Computed values

## rhombohedral HgAsP(11-20) slab [R3m], 10.2-Å-thick slab
HSE06 results
electron affinity: 4.44 eV

## tetragonal Sr<sub>2</sub>HfSnO<sub>6</sub>(1 0 0) slab [I4/m], 8.5-Å-thick slab
LDA results
electron affinity: 3.64 eV

## orthorhombic K<sub>2</sub>AgVS<sub>4</sub>(0 1 0) slab [Fddd], 16.1-Å-thick slab
PBEsol results
electron affinity: 4.09 eV

## orthorhombic AuAsTe(0 1 0) slab [Pnma], 9.0-Å-thick slab
PBEsol results
electron affinity: 4.67 eV

## orthorhombic Mg<sub>2</sub>SSe(0 1 0) slab [Pmmn], 5.3-Å-thick slab
optB86b-vdW results
electron affinity: 2.99 eV

## tetragonal Ba<sub>2</sub>TbNbO<sub>6</sub>(1 0 0) slab [I4/m], 8.9-Å-thick slab
PBEsol results
electron affinity: 2.98 eV

## η-uranium trioxide(1 0 0) slab, 5.2-Å-thick slab
HSE06 results
electron affinity: 4.64 eV

## tetragonal Sr<sub>4</sub>PbSe<sub>5</sub>(1 0 0) slab [I4/m], 19.6-Å-thick slab
PBEsol results
electron affinity: 2.40 eV

## tetragonal LaAgF<sub>4</sub>(1 0 1) slab [P4/mmm], 6.6-Å-thick slab
r2SCAN results
electron affinity: 2.85 eV

## tetragonal Rb<sub>2</sub>HgO<sub>2</sub>(1 1 0) slab [I4/mmm], 8.7-Å-thick slab
HSE06 results
electron affinity: 1.21 eV

## orthorhombic RbLiO(0 1 0) slab [Pnma], 8.7-Å-thick slab
PBEsol results
electron affinity: 1.26 eV

## monoclinic platinum ditelluride (PtTe<sub>2</sub>) [C2/m], sheet, 1L
rVV10 results
electron affinity: 4.24 eV

## monoclinic AcLaS<sub>4</sub>(0 1 0) slab [Cm], 5.2-Å-thick slab
PBEsol results
electron affinity: 2.68 eV

## CsLiTiF6 [P312], (11-20) surface, 10.6 Å film
HSE06 results
electron affinity: 3.59 eV

## arsenic dioxide (AsO<sub>2</sub>), sheet
optPBE-vdW results
electron affinity: 5.16 eV

## Ca6Sn2O [P-3m1], (10-10) surface, 11.9 Å film
HSE06 results
electron affinity: 3.14 eV

## orthorhombic sodium nickel oxide (NaNiO<sub>2</sub>) [Pmmn], (0 1 0) facet, 9.0-Å-thick slab
r2SCAN results
electron affinity: 3.92 eV

## InCrS<sub>3</sub>, sulfur-site chlorine (Cl<sub>S</sub>) (next to 1 Cr and 2 In) in a sheet, 1/12 substitution
HSE06 results
electron affinity: 4.59 eV

## rhombohedral SrHfP<sub>2</sub>(11-20) slab [R3m], 5.7-Å-thick slab
PBEsol results
electron affinity: 3.55 eV

## orthorhombic Al<sub>5</sub>P<sub>3</sub>Sb<sub>2</sub>(1 0 0) slab [Imm2], 8.1-Å-thick slab
r²SCAN+rVV10 results
electron affinity: 4.20 eV

## Cd2HgTe3 [Pmn21], (100) surface, 4.6 Å film
r2SCAN results
electron affinity: 3.43 eV

## Hg3Zn2Te5 [Imm2], (100) surface, 4.5 Å film
r2SCAN results
electron affinity: 3.47 eV

## trigonal Cs<sub>3</sub>RbNa<sub>2</sub>As<sub>2</sub>(11-20) slab [P3m1], 13.5-Å-thick slab
r2SCAN results
electron affinity: 2.11 eV

## orthorhombic zirconia (ZrO<sub>2</sub>) [Pca2<sub>1</sub>], (1 1 0) facet, 10.9-Å-thick slab
r2SCAN results
electron affinity: 1.83 eV
lab value: ZrO2 (phase not stated): electron affinity 2.07 eV